Relaxed structures from a DFT study of an extra C atom in amorphous Ti35Al15N50

They can include metastable forms, forms that only their symmetry keeps from distorting, and reference structures, such as a clean host or a free molecule. Many lattices were held, and may come from another functional. Learned potentials proposed many of the starting structures, and made any amorphous part.

A cell of the glass with one added C atom (18 Al, 1 C, 60 N and 42 Ti atoms), relaxed in r2SCAN:
121
Lattice="10.9604 0.0214 -0.0928 0.0251 11.1713 -0.1283 -0.0965 -0.1298 11.0848" pbc="T T T"
Ti 10.46 7.408 -0.148
Al 9.183 9.992 -0.117
Ti 4.11 10.878 0.196
N 3.216 3.573 0.25
Ti 7.478 6.609 0.362
N 0.036 9.524 0.359
Al 10.329 4.691 0.476
Ti 6.934 0.389 0.643
N 10.908 1.172 0.612
N 5.999 4.037 0.636
N 5.771 9.743 0.599
Ti 1.923 1.823 0.677
Ti 4.674 7.885 1.029
N 9.309 6.127 1.244
Ti 1.884 9.217 1.156
N 2.461 0.041 1.333
N 5.129 1.172 1.492
N 7.887 2.025 1.528
Al 9.741 2.311 1.545
N 3.939 5.94 1.53
N 0.876 7.404 1.576
N 8.643 10.581 1.575
Ti 7.23 9.094 1.753
Ti 10.663 10.994 1.815
N 6.462 7.317 2.116
N 10.451 3.871 2.167
Ti 3.224 4.055 2.189
Ti 6.204 2.805 2.271
Ti 2.395 6.782 2.491
N 3.494 8.534 2.528
N 1.979 2.48 2.568
Ti 5.742 5.577 2.707
Ti 10.259 7.352 2.682
Al 9.093 4.978 2.779
N 7.364 4.431 3.037
Al 2.304 0.705 3.1
Ti 8.099 0.698 3.146
Al 5.291 0.366 3.228
N 9.942 1.219 3.229
N 1.081 10.341 3.244
N 6.382 10.007 3.418
Al 0.855 3.654 3.49
N 4.643 3.815 3.463
N 2.085 5.13 3.645
Ti 5.177 8.303 3.838
N 9.319 8.701 3.802
N 10.098 5.949 4.046
N 6.448 1.713 4.051
Ti 2.386 9.047 4.078
N 3.769 0.754 4.219
N 5.022 6.341 4.42
Al 10.783 9.773 4.532
Al 7.786 9.479 4.603
Ti 7.337 3.693 4.84
Al 3.558 5.251 4.87
Al 10.228 1.621 5.015
Ti 4.714 2.642 4.969
Ti 1.014 6.503 4.956
N 0.47 3.078 5.224
N 8.375 11.077 5.242
N 1.009 8.456 5.346
Ti 8.992 7.179 5.412
N 3.883 9.241 5.411
N 8.79 2.665 5.638
N 7.986 5.477 5.561
N 6.885 8.181 5.593
Al 3.741 -0.033 5.873
Ti 6.909 1.039 5.86
Ti 9.811 4.588 5.855
Ti 6.347 6.331 5.903
N -0.029 0.029 5.952
N 3.521 3.801 6.212
N 2.704 6.394 6.161
N 6.23 2.968 6.414
N 10.713 6.275 6.482
N 5.412 0.076 6.644
Ti 1.793 2.838 6.563
Al 2.992 8.138 6.634
N 9.341 8.782 6.685
Ti 5.708 9.248 6.848
N 2.49 0.934 6.977
Ti 9.483 10.803 6.964
Ti 0.126 8.048 7.178
Al 1.207 10.819 7.193
Al 2.711 5.145 7.438
Ti 8.198 2.777 7.534
N 6.039 5.619 7.687
Ti 5.129 3.747 7.804
N 9.123 4.464 7.839
N 1.853 9.112 7.826
N 1.204 4.192 7.891
N 4.435 8.16 7.962
N 9.249 1.362 8.255
N 6.854 9.818 8.345
Ti 10.604 5.568 8.414
Ti 5.424 0.569 8.601
Ti 8.737 8.442 8.639
Al 7.602 5.212 8.748
Al 4.865 6.558 8.734
N 4.33 2.274 8.837
Ti 2.765 1.19 8.965
N 10.688 7.603 9.008
Al 3.265 9.128 9.043
N 3.585 5.219 9.058
N 9.584 10.174 9.138
Ti 7.915 0.138 9.215
N 3.94 10.806 9.286
Ti 0.412 9.462 9.473
N 1.288 2.219 9.838
Ti 10.403 1.729 9.864
Ti 1.869 4.149 9.853
N 6.546 1.438 10.035
Ti 6.375 8.758 10.021
N 5.543 6.873 10.426
N 0.444 5.281 10.453
N 9.412 3.135 10.721
C 8.208 8.114 10.771
N 2.961 8.76 10.801
Ti 4.765 2.28 10.9
Ti 7.473 2.942 10.861
Ti 4.51 5.047 10.96

A cell of the glass after its guest was taken out (18 Al, 60 N and 42 Ti atoms), relaxed in r2SCAN:
120
Lattice="10.9604 0.0214 -0.0928 0.0251 11.1713 -0.1283 -0.0965 -0.1298 11.0848" pbc="T T T"
Al 8.996 9.413 0.02
Ti 7.687 6.986 0.144
Ti 4.101 10.938 0.203
N 3.256 3.575 0.254
Al 10.342 4.661 0.453
N 10.832 9.298 0.534
Ti 6.897 0.395 0.589
N 10.887 1.171 0.604
N 5.694 9.763 0.632
Ti 1.954 1.834 0.687
N 6.005 4.022 0.657
N 9.335 6.184 1.064
Ti 4.814 7.835 1.084
Ti 1.821 9.214 1.222
N 2.472 0.079 1.344
N 5.137 1.204 1.494
N 7.895 2.011 1.513
N 4.01 5.936 1.533
N 8.53 10.588 1.456
Al 9.745 2.307 1.61
N 0.997 7.294 1.656
Ti 10.593 10.94 1.719
Ti 7.126 9.188 1.864
N 6.484 7.335 2.139
N 10.417 3.916 2.18
Ti 3.244 4.066 2.184
Ti 6.227 2.815 2.283
Ti 10.09 7.647 2.354
Ti 2.545 6.79 2.52
N 3.519 8.576 2.51
N 1.947 2.504 2.56
Al 9.108 5.133 2.708
Ti 5.789 5.587 2.699
N 7.418 4.456 3.043
Al 2.266 0.731 3.107
Ti 8.06 0.684 3.131
Al 5.248 0.404 3.237
N 1.069 10.38 3.219
N 9.899 1.182 3.251
N 4.66 3.811 3.445
Al 0.845 3.672 3.49
N 6.318 10.054 3.494
N 2.075 5.145 3.651
N 9.261 8.87 3.746
N 10.113 6.28 3.814
Ti 5.146 8.329 3.936
N 6.458 1.726 4.056
Ti 2.387 9.091 4.076
N 3.734 0.791 4.242
N 5.004 6.341 4.415
Al 10.758 9.837 4.476
Al 7.745 9.495 4.632
Ti 7.386 3.682 4.857
Al 3.53 5.278 4.889
Ti 0.965 6.529 4.872
Al 10.201 1.596 5.044
Ti 4.731 2.672 4.976
N 0.437 3.074 5.227
N 0.924 8.439 5.221
Ti 9.046 7.178 5.327
N 8.327 11.047 5.341
N 3.868 9.268 5.431
N 8.101 5.458 5.516
N 6.876 8.157 5.575
N 8.765 2.583 5.758
Al 3.729 0 5.904
N 10.873 0.024 5.9
Ti 6.911 1.077 5.881
Ti 6.394 6.291 5.853
Ti 9.787 4.469 6.028
N 3.521 3.818 6.204
N 2.652 6.419 6.169
N 6.239 3.003 6.435
N 10.706 6.229 6.405
Ti 1.798 2.824 6.553
Al 3.04 8.13 6.646
N 5.405 0.108 6.671
N 9.335 8.692 6.746
Ti 5.702 9.27 6.827
N 2.45 0.925 7.004
Ti 9.393 10.735 6.996
Ti 0.153 8.014 7.158
Al 1.146 10.826 7.234
Al 2.712 5.149 7.427
N 6.077 5.652 7.649
Ti 8.179 2.691 7.677
N 1.832 9.124 7.729
Ti 5.125 3.768 7.821
N 1.214 4.17 7.869
N 9.139 4.424 7.896
N 4.447 8.186 8.011
N 9.284 1.25 8.343
N 6.935 9.81 8.267
Ti 10.672 5.533 8.408
Ti 5.522 0.55 8.643
Al 7.636 5.294 8.745
Al 4.906 6.564 8.729
Ti 8.739 8.314 8.67
N 4.346 2.264 8.84
Ti 2.831 1.139 8.978
N 3.633 5.205 9.027
N 10.755 7.541 8.959
Al 3.189 9.167 8.996
Ti 7.989 -0.004 9.317
N 9.556 9.979 9.345
N 4.053 10.738 9.281
Ti 0.484 9.353 9.628
N 1.343 2.189 9.824
Ti 1.96 4.09 9.832
Ti 10.457 1.741 9.873
Ti 6.093 8.925 9.911
N 6.667 1.532 9.978
N 5.523 6.938 10.438
N 0.528 5.205 10.456
N 2.422 8.876 10.598
N 9.428 3.142 10.678
Ti 4.788 2.287 10.884
Ti 7.49 2.986 10.894
Ti 10.72 7.077 10.9
Ti 4.569 5.057 10.959

A cell of the glass with one added C atom (18 Al, 1 C, 60 N and 42 Ti atoms), relaxed in r2SCAN:
121
Lattice="10.9604 0.0214 -0.0928 0.0251 11.1713 -0.1283 -0.0965 -0.1298 11.0848" pbc="T T T"
Ti 4.601 5.18 -0.092
Al 9.163 9.756 -0.055
Ti 4.192 11.059 0.219
N 3.228 3.552 0.284
Ti 7.377 6.716 0.358
N 10.921 9.38 0.434
Al 10.322 4.807 0.501
Ti 6.937 0.49 0.553
N 10.882 1.184 0.629
N 5.681 9.804 0.625
Ti 1.938 1.849 0.688
N 6.032 4.111 0.701
Ti 4.664 7.844 1.059
N 9.2 6.174 1.202
N 2.494 0.047 1.304
Ti 1.892 9.334 1.349
N 5.162 1.261 1.523
N 7.898 2.053 1.51
N 8.567 10.632 1.466
Al 9.75 2.361 1.581
N 3.925 5.924 1.557
N 0.953 7.372 1.838
Ti 7.107 9.214 1.767
Ti 10.594 10.984 1.793
N 10.418 3.946 2.208
Ti 3.204 4.055 2.221
C 6.431 7.362 2.178
Ti 6.237 2.848 2.306
Ti 10.078 7.495 2.409
N 1.928 2.473 2.584
Ti 2.537 6.792 2.621
N 3.518 8.589 2.57
Ti 5.722 5.552 2.735
Al 9.049 5.07 2.794
Al 2.286 0.708 3.107
Ti 8.055 0.717 3.123
N 7.367 4.415 3.125
Al 5.274 0.412 3.25
N 1.084 10.371 3.228
N 9.895 1.214 3.261
N 6.367 10.072 3.433
Al 0.824 3.645 3.523
N 4.608 3.782 3.478
N 2.052 5.121 3.691
N 9.289 8.822 3.717
Ti 5.215 8.268 3.841
N 10.083 6.22 3.886
N 6.459 1.722 4.082
Ti 2.41 9.085 4.142
N 3.746 0.744 4.245
N 4.96 6.32 4.454
Al 10.763 9.809 4.477
Al 7.757 9.475 4.584
Ti 7.346 3.649 4.927
Al 3.507 5.239 4.931
Ti 0.952 6.514 4.928
Ti 4.712 2.646 5.008
Al 10.184 1.592 5.06
N 0.421 3.061 5.26
N 0.914 8.433 5.265
N 8.333 11.016 5.343
Ti 8.998 7.157 5.375
N 3.871 9.237 5.467
N 8.07 5.431 5.574
N 6.862 8.153 5.551
N 8.746 2.569 5.786
Al 3.738 -0.033 5.921
N 10.89 0.018 5.877
Ti 6.896 1.008 5.917
Ti 6.356 6.281 5.875
Ti 9.777 4.457 6.079
N 3.496 3.792 6.249
N 2.621 6.395 6.197
N 6.212 2.933 6.5
N 10.691 6.21 6.464
Ti 1.77 2.784 6.593
N 5.397 0.047 6.719
Al 3.027 8.105 6.68
N 9.293 8.678 6.764
Ti 5.695 9.216 6.862
N 2.462 0.889 7.013
Ti 9.443 10.745 7.01
Ti 0.134 8.002 7.176
Al 1.163 10.781 7.206
Al 2.649 5.123 7.448
Ti 8.144 2.684 7.696
N 6.026 5.598 7.657
Ti 5.051 3.712 7.841
N 1.813 9.074 7.777
N 1.161 4.139 7.896
N 9.114 4.395 7.942
N 4.417 8.13 8.024
N 9.313 1.296 8.336
N 6.893 9.741 8.321
Ti 10.624 5.55 8.464
Ti 8.683 8.358 8.632
Ti 5.449 0.495 8.717
Al 7.605 5.29 8.724
Al 4.857 6.508 8.728
N 4.276 2.22 8.869
Ti 2.774 1.048 9.015
N 3.59 5.15 9.039
N 10.644 7.554 9.038
Al 3.131 8.998 9.107
Ti 7.928 0.079 9.22
N 9.51 10.066 9.251
N 3.962 10.598 9.358
Ti 0.408 9.451 9.504
N 1.327 2.165 9.838
Ti 1.951 4.046 9.829
N 6.673 1.623 9.912
Ti 10.42 1.794 9.898
Ti 6.096 8.902 9.976
N 5.438 6.877 10.442
N 0.602 5.244 10.508
N 2.222 8.362 10.571
N 9.449 3.223 10.734
N 7.874 8.255 10.762
Ti 4.784 2.311 10.862
Ti 7.487 3.064 10.881
Ti 0.644 7.232 10.872

A cell of the glass after its guest was taken out (18 Al, 60 N and 42 Ti atoms), relaxed in r2SCAN:
120
Lattice="10.9604 0.0214 -0.0928 0.0251 11.1713 -0.1283 -0.0965 -0.1298 11.0848" pbc="T T T"
Ti 4.645 5.192 -0.069
Al 9.128 9.771 -0.066
Ti 7.515 6.678 0.214
N 3.252 3.567 0.288
Ti 4.223 11.02 0.255
Al 10.356 4.753 0.475
N 10.862 9.325 0.463
Ti 6.956 0.418 0.61
N 6.048 4.044 0.646
N 10.903 1.148 0.651
Ti 1.963 1.841 0.699
N 5.74 9.76 0.692
N 9.213 6.11 1.13
Ti 4.761 7.837 1.126
N 2.523 0.034 1.315
Ti 1.847 9.329 1.345
N 5.175 1.247 1.536
N 7.914 2.027 1.527
N 8.515 10.566 1.508
Al 9.767 2.328 1.602
N 4.002 5.937 1.593
N 0.945 7.352 1.829
Ti 10.562 10.945 1.801
Ti 7.168 9.049 1.853
N 10.442 3.923 2.198
Ti 3.238 4.081 2.219
Ti 6.257 2.841 2.295
Ti 10.008 7.54 2.33
N 1.964 2.475 2.585
Ti 2.553 6.809 2.592
N 3.499 8.599 2.578
Al 9.077 5.066 2.755
Ti 5.736 5.58 2.782
Al 2.287 0.705 3.106
N 7.382 4.448 3.096
Ti 8.049 0.673 3.173
N 1.058 10.377 3.224
Al 5.274 0.388 3.256
N 9.891 1.188 3.268
Al 0.854 3.649 3.51
N 4.674 3.853 3.471
N 6.32 10.002 3.477
N 2.068 5.134 3.675
N 9.23 8.83 3.723
N 10.069 6.244 3.839
Ti 5.114 8.374 4.003
N 6.454 1.714 4.079
Ti 2.357 9.1 4.133
N 3.746 0.753 4.247
N 4.97 6.384 4.461
Al 10.714 9.817 4.479
Al 7.723 9.477 4.641
Ti 7.356 3.655 4.899
Al 3.507 5.291 4.929
Ti 0.929 6.523 4.876
Al 10.204 1.608 5.047
Ti 4.716 2.678 4.977
N 0.44 3.07 5.245
N 0.874 8.436 5.24
Ti 8.998 7.166 5.335
N 8.314 11.051 5.316
N 3.814 9.269 5.479
N 8.06 5.444 5.561
N 6.814 8.189 5.637
N 8.768 2.591 5.755
Al 3.719 0 5.93
N 10.88 0.025 5.883
Ti 6.855 1.02 5.928
Ti 6.367 6.299 5.89
Ti 9.776 4.473 6.046
N 3.509 3.824 6.232
N 2.591 6.415 6.191
N 10.68 6.215 6.43
N 6.219 2.962 6.466
Ti 1.788 2.808 6.58
N 5.374 0.063 6.737
Al 2.989 8.12 6.687
N 9.302 8.717 6.719
Ti 5.655 9.231 6.919
N 2.449 0.918 7.022
Ti 9.412 10.791 6.985
Ti 0.116 7.997 7.14
Al 1.15 10.819 7.221
Al 2.662 5.144 7.448
Ti 8.165 2.7 7.653
N 6.016 5.601 7.659
Ti 5.055 3.711 7.823
N 1.774 9.101 7.771
N 1.181 4.146 7.89
N 9.123 4.404 7.927
N 4.366 8.124 8.033
N 9.305 1.308 8.325
Ti 10.634 5.551 8.439
N 6.858 9.765 8.356
Ti 8.667 8.389 8.6
Ti 5.443 0.47 8.742
Al 7.608 5.281 8.702
Al 4.858 6.518 8.745
N 4.294 2.224 8.873
Ti 2.781 1.06 9.028
N 3.603 5.151 9.045
N 10.64 7.547 9.006
Al 3.1 9.013 9.113
Ti 7.925 0.098 9.236
N 9.516 10.086 9.237
N 3.938 10.604 9.389
Ti 0.383 9.418 9.497
Ti 1.975 4.046 9.833
Ti 10.44 1.728 9.907
N 1.335 2.162 9.857
N 6.646 1.565 9.966
Ti 6.143 8.875 10.031
N 0.613 5.236 10.486
N 5.454 6.891 10.458
N 7.934 8.223 10.637
N 2.171 8.399 10.566
N 9.477 3.17 10.721
Ti 4.8 2.287 10.876
Ti 7.522 2.994 10.884
Ti 0.617 7.227 10.876
